Computed values

According to r2SCAN, the tetragonal Al$_2$CuRh$_3$ (103) surface (P4/mmm) has a work function of 4.85 eV.
According to r2SCAN, the monoclinic In$_2$Fe$_8$Si (51-1) surface (C2/m) has a work function of 4.53 eV.